DFT results

With DFT-PBEsol, we obtain for Au2NbZr5 (P-4m2, tetragonal) a single-crystal elastic constant C33 of 279.0 GPa, a single-crystal elastic constant C44 of 53.64 GPa, a ν (Hill average) of 0.295, an isotropic aggregate V_P of 4.816 km/s, a transverse sound velocity v_t of the polycrystalline aggregate of 2.598 km/s and an elastic Debye temperature θ_D of 319.8 K.
Calculations on Ba2Rh (P63mc) with HSE12 yield a single-crystal elastic constant C33 of 11.29 GPa, a single-crystal elastic constant C44 of 2.51 GPa, a ν (Hill average) of 0.300, an isotropic aggregate V_P of 1.978 km/s, a transverse sound velocity v_t of the polycrystalline aggregate of 1.057 km/s and an elastic Debye temperature θ_D of 99.46 K.